First-principles data

LAK on r2SCAN geometries predicts that an O atom (bonded to 1 In, 1 Ga and 1 Zn at 1.87 to 2.21 Å) in amorphous indium gallium zinc oxide with an atomic ratio of In:Ga:Zn = 1:4:1 (pristine structure from quench run 1) (remark: such values missed their lab check; a learned potential made the glass) has a C_Q(¹⁷O) of 4.40 MHz.
r2SCAN gives an O atom (neighbours Ga at 1.98 Å (which has 4 O), In at 2.13 Å (5 O), Zn at 2.16 Å (5 O), In at 2.20 Å (5 O); 2.27 Å from the defect) at an O vacancy (charge +2; the missing O was bonded to 1 In, 2 Ga and 1 Zn; nearest metals Ga at 2.3 Å, In at 2.4 Å, Ga at 2.5 Å, Ga at 2.8 Å and Zn at 2.9 Å) in InGaZnO4 (amorphous) (remark: such values missed their lab check; a learned potential made the glass) a C_Q(¹⁷O) of 3.24 MHz and an electric-field-gradient (EFG) asymmetry η of 0.06.
LAK on r2SCAN geometries predicts that an O atom (bonded to 3 Ga; 2.65 Å from the defect) at an O vacancy holding two H (charge 0; as two H on metals; the missing O was bonded to 3 Ga; nearest metals Ga at 2.0 Å, Ga at 2.0 Å, Ga at 2.5 Å, Ga at 3.2 Å and Ga at 3.6 Å) in amorphous In-Ga mixed oxide with a molar In-to-Ga ratio of 1:5 (remark: such values missed their lab check; a learned potential made the glass) has a C_Q(¹⁷O) of 5.25 MHz.
HSE06 on r2SCAN geometries predicts that an O atom (bonded to 2 In and 2 Zn; 3.43 Å from the defect) at interstitial H (charge -1; as H on metal; nearest metals In at 1.8 Å, Zn at 2.3 Å, In at 2.8 Å, Zn at 3.0 Å and Zn at 3.1 Å) in amorphous indium gallium zinc oxide with an atomic ratio of In:Ga:Zn = 4:2:3 (remark: such values missed their lab check; a learned potential made the glass; usually not the lowest form at this charge) has a C_Q(¹⁷O) of 2.31 MHz.
HSE06 on r2SCAN geometries predicts that an O atom (bonded to 1 In, 2 Ga and 1 Zn; 3.61 Å from the defect) at interstitial H (charge +1; as a hydroxyl; nearest metals Ga at 2.3 Å, Zn at 2.4 Å, Ga at 2.5 Å, Zn at 2.7 Å and Ga at 2.9 Å) in amorphous indium gallium zinc oxide with an atomic ratio of In:Ga:Zn = 1:2:1 (remark: such values missed their lab check; a learned potential made the glass) has a C_Q(¹⁷O) of -2.60 MHz.
LAK on r2SCAN geometries predicts that an O atom (bonded to 1 Ga and 3 Zn at 1.87 to 2.09 Å) in amorphous Ga-Zn mixed oxide with a molar Ga-to-Zn ratio of 1:2 (pristine structure from quench run 2) (remark: such values missed their lab check; a learned potential made the glass) has a C_Q(¹⁷O) of -3.08 MHz.
HSE06 on r2SCAN geometries gives an O atom (bonded to 1 In, 1 Ga and 1 Zn; to 1 In, 1 Ga and 2 Zn without the defect; 3.17 Å from the defect) at an O vacancy holding one H (charge +1; as H on metal; the missing O was bonded to 3 In and 1 Zn; nearest metals Zn at 1.8 Å, In at 2.2 Å, In at 2.4 Å, In at 2.6 Å and In at 3.2 Å) in amorphous indium gallium zinc oxide with an atomic ratio of In:Ga:Zn = 2:1:2 (remark: such values missed their lab check; a learned potential made the glass) a C_Q(¹⁷O) of -3.92 MHz.
r2SCAN predicts that an O atom (bonded to 3 In and 1 Zn; to 3 In without the defect; 3.34 Å from the defect) at an O vacancy (charge 0; the missing O was bonded to 4 In; nearest metals In at 1.5 Å, In at 2.1 Å, In at 2.2 Å, In at 2.6 Å and Zn at 3.7 Å) in amorphous indium gallium zinc oxide with an atomic ratio of In:Ga:Zn = 5:1:6 (remark: such values missed their lab check; a learned potential made the glass; the sign means little, as η is near 1) has a C_Q(¹⁷O) of -2.80 MHz and an electric-field-gradient (EFG) asymmetry η of 0.99.
r2SCAN predicts that an O atom (bonded to 2 In and 2 Zn; to 2 In and 3 Zn without the defect; 3.06 Å from the defect) at interstitial H (charge -1; as a hydroxyl; nearest metals Zn at 2.6 Å, In at 2.6 Å, Zn at 3.0 Å, In at 3.0 Å and In at 3.2 Å) in amorphous indium gallium zinc oxide with an atomic ratio of In:Ga:Zn = 5:1:3 (remark: such values missed their lab check; a learned potential made the glass; it may ionize in a larger cell; metals trap two of the electrons, and in HSE06 such forms are almost never as stable as charge +1; includes a lasting rearrangement of the glass) has a C_Q(¹⁷O) of -1.73 MHz and an electric-field-gradient (EFG) asymmetry η of 0.37.
r2SCAN with semicore states gives an O atom (bonded to 3 In and 1 Ga at 1.81 to 2.61 Å) in amorphous indium gallium zinc oxide with an atomic ratio of In:Ga:Zn = 3:2:1 (pristine structure from quench run 1) (remark: such values missed their lab check; a learned potential made the glass) a C_Q(¹⁷O) of -3.08 MHz.
LAK on r2SCAN geometries gives an O atom (neighbours In at 2.04 Å (which has 5 O), In at 2.08 Å (5 O), In at 2.22 Å (5 O); 2.71 Å from the defect) at interstitial H (charge -1; as H on metal; nearest metals In at 1.8 Å, In at 1.8 Å, In at 3.2 Å, In at 3.3 Å and In at 3.5 Å) in amorphous In-Ga-Zn oxide (In:Ga:Zn = 10:1:1) (remark: such values missed their lab check; a learned potential made the glass; usually not the lowest form at this charge; includes a lasting rearrangement of the glass; the sign means little, as η is near 1) a C_Q(¹⁷O) of 4.24 MHz and an electric-field-gradient (EFG) asymmetry η of 0.97.
r2SCAN gives an O atom (bonded to 4 In; 3.29 Å from the defect) at an O vacancy (charge 0; the missing O was bonded to 3 In; nearest metals In at 1.5 Å, In at 2.0 Å, In at 2.3 Å, In at 3.4 Å and In at 3.6 Å) in In2O3 (amorphous) (remark: such values missed their lab check; a learned potential made the glass; it may ionize in a larger cell) a C_Q(¹⁷O) of 1.09 MHz and an electric-field-gradient (EFG) asymmetry η of 0.58.